formula & system & functional & remark & segregation energy at the preferred site with respect to the substitutional position in bulk Rh (negative = exothermic) [eV] \\
\hline
Mo at a Σ = 5 (001) twist boundary in fcc Rh & one solute atom per 0.72 nm² & DFT-PBEsol & the same calculation in r2SCAN missed its lab check & -0.17 \\